AlAs, tungsten substitutional on aluminum, +1 charge state with 2 unpaired e⁻
functional: DFT-r2SCAN
W off-site displacement Δr: 0.01 Å

3C-SiC in F-43m, W on C's site, charge +4, W relaxed off the site, like an interstitial beside a vacancy
functional: DFT-r2SCAN
W off-site displacement Δr: 1.48 Å

GaP, tungsten substitutional on gallium, +1 charge state with 2 unpaired e⁻
functional: DFT-r2SCAN
W off-site displacement Δr: 0.01 Å

GaInZnO4 in R3m, tungsten substitutional on gallium, ordered cell, defect charge +3
functional: DFT-r2SCAN
W off-site displacement Δr: 0.01 Å